Calculations on the etch step (*O)3SiCl + HF(g) + H2O(g) → (*O)3SiF + HCl(g) + H2O(g) (HF replacing Cl, with H2O as the proton's relay) on low-cristobalite SiO$_2$(101) carrying 4.9 single silanol (≡Si–OH) sites per nm² (1.63 nm² surface cell) with transition-state theory on rev-vdW-DF2//r2SCAN+rVV10 (remark: r2SCAN+rVV10 missed its lab check on barriers) yield a log10 of the rate constant of crossing the barrier in s⁻¹ (from the adsorbed state, 25 °C) of -6.8, a log10 of the rate constant of crossing the barrier in s⁻¹ (from the adsorbed state, 250 °C) of 1.3 and a log10 of the rate constant of crossing the barrier in s⁻¹ (from the adsorbed state, 600 °C) of 5.6.